DFT results

C dangling bond (backed by three Si, a C adatom over a second-layer C) with added NH2 near the interface of SiO2 on the polar faces of 4H-SiC, 0.4 Å into the amorphous SiO2 from interface 1, the Si face, (0001), of 4H-SiC against SiO2 / HISS (remark: one site in one model; a lower structure may be missing; the passivant also bonds to other atoms; the defect moves or rebonds away from this site; its depth differs with its charge; the same calculation in HSE06 missed its lab check) / E(+1/0) − EV in terms of the 4H-SiC valence band edge 2.20 eV
carbon interstitial (C_i) in the vicinity of the Al2O3–4H-SiC(0001) interface, 3.6 Å into the 4H-SiC from interface 2, the C face, (000-1), of 4H-SiC against Al2O3, bonded to 1 C + 3 Si at charge +2, bonded to 1 C + 3 Si at charge -2 / DFT (r2SCAN) (remark: one site in one model; not converged with the cell's size; the same calculation in HSE06 missed its lab check) / E(+2/0) − EV in terms of the 4H-SiC valence band edge 0.69 eV / E(0/-1) − EV in terms of the 4H-SiC valence band edge 1.51 eV